Computed values

| Crystal | Space group | Case | Theory | Result | experimental value |
|---|---|---|---|---|---|
| TaPt6Pb | Amm2 | -1% biaxial strain in the (100) plane | HSE06 | density of states within about 0.4 eV of the Fermi energy 0.367 states/eV per atom | - |
| cubic Mo3 Rh1 | Pm3̄n | +1.5% biaxial strain in the (110) plane, other dimensions held | BEEF-vdW | density of states within about 0.2 eV of the Fermi energy 1.416 states/eV per atom; strain energy 11.12 meV per atom; average in-plane stress (tensile positive) 7.804 GPa | - |
| monoclinic Ga1 In1 La3 Pt3 Sn1 | Pm | -4.5% biaxial strain in the (100) plane, other dimensions held | r2SCAN+SOC | calculated band gap 0.00 eV | - |
| SrAg3Al2 | P6/mmm | - | AM05 | density of states within about 0.2 eV of the Fermi energy 0.478 states/eV per atom | - |
| Au4MnSe4 | I-42m | - | r²SCAN | density of states within about 0.2 eV of the Fermi energy 0.467 states/eV per atom; spin polarisation near the Fermi level 31.73 %; largest atomic spin magnetic moment 4.303 μ_B | - |
| trigonal Hg2 Mg4 S1 Te5 | P3m1 | - | r²SCAN | a 4.173 Å; cell length c 20.59 Å; volumetric mass density 6.247 g cm⁻³; mean NN distance 2.908 Å; shortest Te nearest-neighbour distance 2.940 Å; maximum first-shell Te–neighbour separation r_max 3.083 Å | - |
| tetragonal Na2 P1 S4 Tl1 | I4̄2m | - | r²SCAN | average electron effective mass 1.33 mₑ | - |
| orthorhombic NiSi (nickel monosilicide) | Pmmn | +1.12% shear strain between [001] and [010] | optPBE-vdW | reflectivity at 589 nm 55.85 %; n(589 nm) 3.301; extinction coefficient k at 589 nm 3.378; n(193 nm) 1.519; extinction coefficient k at 193 nm 2.725 | NiSi (Pnma): refractive index 1.167 (at 213.8 nm, polycrystalline film) |